Computed values

Calculations on the neutral oxygen vacancy (6-fold site) in magnesium aluminum oxide (Mg<sub>6</sub>AlO<sub>8</sub>) (Fm-3m, cubic) (simulation box of 60 atoms) with HISS yield an electronic density of states near the Fermi level (within about 0.4 eV) of 0.397 states/eV per atom.

With r²SCAN, we obtain for hafnium tungsten titanium oxide (Hf<sub>2</sub>WTiO<sub>8</sub>) (C2, monoclinic) (remark: doubtful: the cell's symmetry or starting geometry may have kept it from a lower structure) an electronic density of states near the Fermi level (within about 0.4 eV) of 0.291 states/eV per atom, a spin polarisation of the electronic states near the Fermi level of 83.77 % and a largest local spin magnetic moment μ<sub>spin</sub> of 0.882 μB.

Calculations on neutral hydrogen at an interstitial site in intermetallic BaCa<sub>4</sub>Zn (P4/mmm, tetragonal) (simulation box of 24 atoms) with GGA-PBEsol yield an electronic density of states near the Fermi level (within about 0.4 eV) of 1.128 states/eV per atom.

With r²SCAN+rVV10, we obtain for neutral antisite platinum on the selenium sublattice (next to 2 Sn and 1 Ti) in titanium tin platinum selenide (TiSn<sub>2</sub>PtSe<sub>8</sub>) (P2/m, monoclinic) (simulation box of 24 atoms) an electronic density of states near the Fermi level (within about 0.4 eV) of 0.156 states/eV per atom.